First-principles data

With r2SCAN meta-GGA, we obtain for an O atom (bonded to 1 In and 2 Ga; 3.70 Å from the defect) at an O vacancy holding two H (charge +2; as one H on metal and a hydroxyl; the missing O was bonded to 3 In and 1 Ga; nearest metals In at 2.0 Å, In at 2.2 Å, Ga at 2.4 Å, In at 2.8 Å and In at 3.8 Å) in amorphous indium gallium oxide with an atomic In:Ga ratio of 1:1 (remark: such values missed their lab check; a learned potential made the glass) an oxygen-17 quadrupolar coupling C_Q of 4.10 MHz and an electric field gradient asymmetry parameter of 0.35.
Calculations on an O atom (bonded to 2 In and 2 Zn; 2.61 Å from the defect) (the higher in coupling of 2 such) at interstitial H (charge -1; as H on metal; nearest metals In at 1.9 Å, In at 2.0 Å, Zn at 2.3 Å, Zn at 2.8 Å and In at 3.2 Å) in non-crystalline In–Ga–Zn oxide with [In]:[Ga]:[Zn] = 3:1:2 with HSE06 on r²SCAN geometries (remark: such values missed their lab check; a learned potential made the glass; usually not the lowest form at this charge) yield an oxygen-17 quadrupolar coupling C_Q of 2.91 MHz.
With r2SCAN meta-GGA, we obtain for an O atom (bonded to 3 In; 3.64 Å from the defect) at an O vacancy holding one H (charge +1; as H on metal; the missing O was bonded to 2 In and 1 Ga; nearest metals In at 1.9 Å, Ga at 2.0 Å, In at 2.5 Å, In at 3.4 Å and In at 3.4 Å) in amorphous indium gallium oxide with an atomic In:Ga ratio of 2:1 (remark: such values missed their lab check; a learned potential made the glass) an oxygen-17 quadrupolar coupling C_Q of 5.45 MHz and an electric field gradient asymmetry parameter of 0.59.
With LAK on r²SCAN geometries, we obtain for an O atom (bonded to 2 In and 2 Zn; 3.08 Å from the defect) at two interstitial H from a split H2 (charge 0; as one H on metal and a hydroxyl; the metals nearest to either H are Zn at 1.7 Å, Zn at 1.8 Å, In at 2.7 Å, Zn at 2.7 Å and Zn at 2.7 Å) in non-crystalline In–Ga–Zn oxide with [In]:[Ga]:[Zn] = 5:1:6 (remark: such values missed their lab check; a learned potential made the glass) an oxygen-17 quadrupolar coupling C_Q of 3.75 MHz.
With r2SCAN meta-GGA, we obtain for an O atom (bonded to 1 Ga and 2 Zn; 3.97 Å from the defect) at interstitial H (charge +1; as a hydroxyl; nearest metals Zn at 2.4 Å, Zn at 2.5 Å, Zn at 2.6 Å, Zn at 3.2 Å and Zn at 3.2 Å) in amorphous gallium zinc oxide with an atomic Ga:Zn ratio of 1:2 (remark: such values missed their lab check; a learned potential made the glass) an oxygen-17 quadrupolar coupling C_Q of 4.78 MHz and an electric field gradient asymmetry parameter of 0.78.
With r2SCAN meta-GGA, we obtain for an O atom (of a hydroxyl; neighbours Ga at 1.92 Å (which has 4 O), In at 2.15 Å (6 O); H at 0.989 Å; 0.99 Å from the defect) at an O vacancy holding two H (charge +2; as one H on metal and a hydroxyl; the missing O was bonded to 1 In, 1 Ga and 1 Zn; nearest metals Ga at 1.7 Å, In at 2.3 Å, Zn at 2.4 Å, In at 3.3 Å and Zn at 3.4 Å) in non-crystalline In–Ga–Zn oxide with [In]:[Ga]:[Zn] = 2:1:2 (remark: such values missed their lab check; a learned potential made the glass; the sign means little, as η is near 1) an oxygen-17 quadrupolar coupling C_Q of -4.98 MHz and an electric field gradient asymmetry parameter of 1.
Calculations on an O atom (bonded to 2 In and 2 Zn; 3.14 Å from the defect) at an O vacancy (charge 0; the missing O was bonded to 2 In and 2 Zn; nearest metals In at 1.5 Å, Zn at 2.0 Å, In at 2.5 Å, Zn at 2.5 Å and Zn at 3.3 Å) in amorphous indium zinc oxide with an atomic In:Zn ratio of 1:5 with LAK on r²SCAN geometries (remark: such values missed their lab check; a learned potential made the glass; includes a lasting rearrangement of the glass; the sign means little, as η is near 1) yield an oxygen-17 quadrupolar coupling C_Q of -1.78 MHz.
Calculations on an O atom (bonded to 2 Ga and 2 Zn at 1.88 to 2.37 Å) in non-crystalline In–Ga–Zn oxide with [In]:[Ga]:[Zn] = 3:2:1 (pristine structure from quench run 6) with LAK on r²SCAN geometries (remark: such values missed their lab check; a learned potential made the glass) yield an oxygen-17 quadrupolar coupling C_Q of 3.77 MHz.
With LAK on r²SCAN geometries, we obtain for an O atom (of a hydroxyl; neighbours Zn at 2.03 Å (which has 5 O), In at 2.27 Å (6 O), In at 2.36 Å (5 O); H at 0.984 Å; 0.98 Å from the defect) at interstitial H (charge +1; as a hydroxyl; nearest metals Zn at 2.5 Å, Zn at 2.6 Å, Zn at 2.6 Å, In at 2.6 Å and In at 2.8 Å) in amorphous indium zinc oxide with an atomic In:Zn ratio of 1:1 (remark: such values missed their lab check; a learned potential made the glass) an oxygen-17 quadrupolar coupling C_Q of -5.35 MHz and an electric field gradient asymmetry parameter of 0.34.
Calculations on an O atom (neighbours In at 2.09 Å (which has 6 O), In at 2.19 Å (6 O), In at 2.25 Å (5 O); 2.56 Å from the defect) at interstitial H (charge -1; as H on metal; nearest metals In at 1.8 Å, In at 1.9 Å, Zn at 2.6 Å, In at 3.2 Å and Zn at 3.5 Å) in amorphous indium zinc oxide with an atomic In:Zn ratio of 2:1 with r2SCAN meta-GGA (remark: such values missed their lab check; a learned potential made the glass; usually not the lowest form at this charge) yield an oxygen-17 quadrupolar coupling C_Q of 3.80 MHz and an electric field gradient asymmetry parameter of 0.36.
Calculations on an O atom (bonded to 2 Ga; to 2 Ga and 1 Zn without the defect; 1.55 Å from the defect) at interstitial H (charge +1; as a hydroxyl; nearest metals Ga at 2.3 Å, Ga at 2.5 Å, Zn at 2.6 Å, Ga at 2.6 Å and Zn at 3.1 Å) in amorphous gallium zinc oxide with an atomic Ga:Zn ratio of 5:1 with LAK on r²SCAN geometries (remark: such values missed their lab check; a learned potential made the glass) yield an oxygen-17 quadrupolar coupling C_Q of -5.22 MHz.
Calculations on an O atom (bonded to 2 In and 2 Zn; to 2 In and 1 Zn without the defect; 3.59 Å from the defect) at interstitial H (charge -1; as H on metal; nearest metals Ga at 1.8 Å, In at 1.9 Å, Zn at 3.0 Å, In at 3.4 Å and In at 3.4 Å) in non-crystalline In–Ga–Zn oxide with [In]:[Ga]:[Zn] = 3:1:1 with HSE06 on r²SCAN geometries (remark: such values missed their lab check; a learned potential made the glass; usually not the lowest form at this charge) yield an oxygen-17 quadrupolar coupling C_Q of 4.48 MHz.
Calculations on an O atom (bonded to 3 In at 1.99 to 2.11 Å) in In2O3 with an amorphous structure (pristine structure from quench run 7) with LAK on r²SCAN geometries (remark: such values missed their lab check; a learned potential made the glass) yield an oxygen-17 quadrupolar coupling C_Q of 5.20 MHz.
With LAK on r²SCAN geometries, we obtain for an O atom (bonded to 3 Ga; 2.99 Å from the defect) at an O vacancy (charge +2; the missing O was bonded to 4 Ga; nearest metals Ga at 2.1 Å, Ga at 2.3 Å, Ga at 2.4 Å, Ga at 2.7 Å and Ga at 3.1 Å) in amorphous indium gallium oxide with an atomic In:Ga ratio of 1:5 (remark: such values missed their lab check; a learned potential made the glass; includes a lasting rearrangement of the glass) an oxygen-17 quadrupolar coupling C_Q of 6.73 MHz.
Calculations on an O atom (bonded to 2 In and 2 Ga; 3.05 Å from the defect) at an O vacancy with one H 2.9 Å away (charge -1; as H on metal; the missing O was bonded to 2 In and 2 Ga; the metals nearest to the vacant site are Zn at 0.9 Å, In at 2.2 Å, In at 2.4 Å, Ga at 2.6 Å and Zn at 3.4 Å) in amorphous In-Ga-Zn oxide (In:Ga:Zn = 2:3:1) with LAK on r²SCAN geometries (remark: such values missed their lab check; a learned potential made the glass; metals trap two of the electrons, and in HSE06 such forms are almost never as stable as charge +1) yield an oxygen-17 quadrupolar coupling C_Q of 2.87 MHz.
Calculations on an O atom (bonded to 4 In; 3.59 Å from the defect) at an O vacancy holding two H (charge +2; as one H on metal and a hydroxyl; the missing O was bonded to 3 In and 1 Ga; nearest metals Ga at 2.0 Å, In at 2.1 Å, In at 2.2 Å, In at 2.4 Å and In at 3.6 Å) in amorphous indium gallium oxide with an atomic In:Ga ratio of 3:1 with r2SCAN meta-GGA (remark: such values missed their lab check; a learned potential made the glass; the sign means little, as η is near 1) yield an oxygen-17 quadrupolar coupling C_Q of 2.58 MHz and an electric field gradient asymmetry parameter of 0.93.